Calculated properties

- first transition state in the aqueous cleavage of the Si-Ge bond of Si(GeH3)(OH)2-GeH3 (a cluster model of SiGe) by HF2⁻ with NH4⁺, 3 further explicit waters, etchant at 1 mol/L, its parts already together, associative path; at this point: Si-F forms: B3LYP-D4/C-PCM d(Si–Ge) for the bond to the leaving group 2.390 angstrom, modulus of the imaginary frequency ωi 79 cm-1, forming Si–F bond distance 2.227 angstrom, angle between the forming bond and the leaving-group bond 80 deg
- Si(GeH3)F2-GeH3 cluster model of SiGe in the second intermediate state of silicon–germanium bond scission by HF2⁻ in water, 3 further explicit waters, etchant at 1 mol/L, associative path; at this point: adduct: B3LYP-D4/C-PCM d(Si–Ge) for the bond to the leaving group 2.480 angstrom
- fourth transition state in the aqueous cleavage of the Si-Ge bond of SiH2F-GeH3 (a cluster model of SiGe) by HF2⁻, 3 further explicit waters, etchant at 1 mol/L, associative path; at this point: 2 H transfers: B3LYP-D4/C-PCM d(Si–Ge) for the bond to the leaving group 4.719 angstrom, modulus of the imaginary frequency ωi 207 cm-1
- third transition state in the aqueous cleavage of the Si-Ge bond of Si(GeH3)2(OH)-GeH3 (a cluster model of SiGe) by water, 3 further explicit waters, in pure water, associative path; at this point: Si-Ge breaks and H transfer: B3LYP-D4/C-PCM d(Si–Ge) for the bond to the leaving group 2.634 angstrom, modulus of the imaginary frequency ωi 310 cm-1
- transition state 2 of the Si(GeH3)3-GeH3 + HF2⁻ reaction in aqueous solution (Si–Ge scission, cluster model of SiGe), 3 further explicit waters, etchant at 1 mol/L, associative path; at this point: Si-Ge breaks: B3LYP-D4/C-PCM d(Si–Ge) for the bond to the leaving group 3.660 angstrom, modulus of the imaginary frequency ωi 58 cm-1
- intermediate in the aqueous oxidation of the Si-Ge bond of SiH2(OH)-GeH3 (a cluster model of SiGe) by HO2⁻, 3 further explicit waters, etchant at 1 mol/L, multistep oxidation; at this point: adduct: B3LYP-D4/C-PCM d(Si–Ge) for the bond to the leaving group 2.417 angstrom
- the first transition state in the aqueous cleavage of the Si-Ge bond of SiH2(OH)-Ge(GeH3)3 (a cluster model of SiGe) by HF, 3 further explicit waters, etchant at 1 mol/L, associative path; at this point: Si-F forms and 2 H transfers: B3LYP-D4/C-PCM d(Si–Ge) for the bond to the leaving group 2.419 angstrom, modulus of the imaginary frequency ωi 526 cm-1, forming Si–F bond distance 1.924 angstrom, angle between the forming bond and the leaving-group bond 87 deg
- intermediate in the aqueous oxidation of the Si-Ge bond of Si(OSiH3)(GeH3)2-GeH3 (a cluster model of SiGe under its native oxide) by H2O2, 3 further explicit waters, etchant at 1 mol/L, multistep oxidation; at this point: adduct: B3LYP-D4/C-PCM d(Si–Ge) for the bond to the leaving group 2.405 angstrom